- thermal Ir ALD on Ir(111) using (MeCp)Ir(COD) followed by N<sub>2</sub>O, doses: 10 Pa for 2 s then 100 Pa for 10 s, with 5 s purges, cod: 1,5-cyclooctadiene: a mean-field microkinetic model on rev-vdW-DF2 (worse than guessing on published processes) (remark: this model missed its lab check; the model has no sink for the precursor's carbon, so any that stays limits growth; rests on which adsorbates are assumed to crowd each other; the precursor may go on decomposing, so the real window may end far lower; the film may be impure) lowest temperature of the ALD window (scanned from 50 to 400 °C) 325 °C
- gas-phase dissociative ionization e⁻ + tBuNH2 → (CH3)2CNH2⁺ + CH3 + 2 e⁻, parent molecule: tert-butylamine: r2SCAN-D4//ωB97X-D3(BJ) thermochemical threshold energy at 0 K 8.40 eV